WTaRbO6 (space group Imma) by r2SCAN meta-GGA -> electron band mass 1.80 mₑ
C14H26N4O8S (space group P1) by r2SCAN+rVV10 -> electron band mass 9.40 mₑ
V2ThHgO8 (space group I-4m2) by r2SCAN meta-GGA -> electron band mass 1.50 mₑ
AgYBaF6 (space group P-31c) by r2SCAN meta-GGA -> electron band mass 0.65 mₑ
BaSeO3 (space group P21/c) by r2SCAN meta-GGA -> electron band mass 1.10 mₑ
C20H15NS (space group P21) by r2SCAN+rVV10 -> electron band mass 6.30 mₑ
TlPmS2O8 (space group C2/m) by r2SCAN meta-GGA -> electron band mass 0.89 mₑ
C2H5N2Cl (space group Cmc21) by r2SCAN+rVV10 -> electron band mass 2.90 mₑ
Ga3Cu3Te4Se2 (space group C2) by r2SCAN+rVV10 -> electron band mass 0.09 mₑ
TiSrBaSe4 (space group P21/m) by r2SCAN+rVV10 -> electron band mass 1.60 mₑ
Ge3As4 (space group P-43m) by r2SCAN meta-GGA -> electron band mass 0.30 mₑ
AgCaPO4 (space group Cmcm) by r2SCAN meta-GGA -> electron band mass 0.44 mₑ